Simulation summary

[DD-PBE0 on HSE06 geometries] monoclinic hafnium oxide (space group P2₁/c, No. 14), Rh interstitial, charge 0, spin 1/2, about C1 symmetry, nucleus: O with 3 Hf at 2.09 to 2.23 Å and 1 Rh at 2.11 Å, 2.11 Å from the atom with the most spin (remark: this charge is never the stable one): ¹⁷O Fermi contact term = -24.2 MHz, ¹⁷O dipolar hyperfine coupling T (A∥ = a_iso + 2T) = -9.90 MHz, eQV_zz/h at the ¹⁷O nucleus = -2.79 MHz, local spin population from Voronoi analysis = 0.055 electrons
[GGA-PBEsol] amorphous SiO2 with 4.1 OH per nm², band of the Si-O stretch of OH bonded to Si (mixed with the bend of OH bonded to Si; Si-O stretch of O bonded to Hf and Si; the higher in wavenumber of 2 such; 2 modes per cell) at the reacting site before the step O-H* + (O)2Hf(C5H5)(NMe2)* → (O)3Hf(C5H5)* + HNMe2 (earlier: HfCp(NMe2)3 binds at O-H and loses NMe2 as HNMe2, then the grafted group loses NMe2 as HNMe2 to another O-H), 1.5 nm² cell (remark: such values missed their lab check in r2SCAN+rVV10; one small patch, and a learned potential made the glass): intensity-weighted harmonic frequency ΣI_iω_i/ΣI_i = 966 cm-1